We ran r²SCAN on Ba1 Ca1 H6 Os1 (space group F-43m) and found that its electronic contribution to the dielectric constant is 4.25, its lowest zone-center optical phonon frequency is 112 cm-1 and its top of the phonon spectrum at Γ with the LO–TO correction applied is 1897 cm-1.
When B2 Cs1 O6 Ta1 (space group Pmn21) is calculated with r²SCAN, the electronic contribution to the dielectric constant is 3.21, the lowest zone-center optical phonon frequency is 14 cm-1 and the top of the phonon spectrum at Γ with the LO–TO correction applied is 1533 cm-1.